formula & space group & system & functional & remark & result \\
\hline
sodium acid fluoride & Pnnm, orthorhombic & (001) surface plane, film thickness 8.6 Å & HSE06 hybrid DFT & - & surface energy γ 0.30 J m-2 \\
Cr2TiW2N5 & P3m1, trigonal & - & r2SCAN meta-GGA & - & N(E) within ~0.4 eV of EF 0.615 states/eV per atom \\
HgZnTe2 & P1, triclinic & neutral tellurium vacancy (site 5 of 6), 24 atoms per supercell, pure elements as reference & vdW-DF-cx & doubtful: it includes the strain energy of another functional's geometry & E_f 1.79 eV \\
La2Ag2O5 & C2/m & (100) surface, 6.1 Å film & DFT (PBEsol) & - & work function Φ 4.85 eV \\